{"compound": "Lu2Ti4O11", "space_group": "C2/c", "system": "Cr on Ti's site, site 8f at 0.11 0.02 0.82", "method": "r2SCAN with HSE06 band edges", "remark": "further charges may be stable", "(+2/+1) defect level above the top of the valence band [eV]": 1.55, "(+2/+1) defect level below the bottom of the conduction band [eV]": 3.26, "(+1/0) defect level above the top of the valence band [eV]": 2.17, "(+1/0) defect level below the bottom of the conduction band [eV]": 2.64, "(0/−1) defect level above the top of the valence band [eV]": 2.82, "(0/−1) defect level below the bottom of the conduction band [eV]": 1.99}
{"compound": "Si", "system": "pair made of substitutional Ge and a Cu interstitial (Ge(Si)–Cu(i))", "method": "HSE06 hybrid DFT", "(+1/0) defect level above the top of the valence band [eV]": 1.04, "(+1/0) defect level below the bottom of the conduction band [eV]": 0.10}
{"compound": "rock-salt PbSe", "space_group": "Fm-3m, #225", "system": "F incorporated on the Se sublattice (F(Se))", "method": "HSE06 hybrid DFT", "remark": "further charges may be stable", "(+1/0) defect level above the top of the valence band [eV]": 0.72, "(+1/0) defect level below the bottom of the conduction band [eV]": 0.00}
{"compound": "BiF5", "space_group": "I4/m, #87", "system": "Zr incorporated on the Bi sublattice (Zr(Bi))", "method": "HSE06 hybrid DFT", "(+1/0) defect level above the top of the valence band [eV]": 1.28, "(+1/0) defect level below the bottom of the conduction band [eV]": 2.83, "(0/−1) defect level above the top of the valence band [eV]": 2.74, "(0/−1) defect level below the bottom of the conduction band [eV]": 1.37}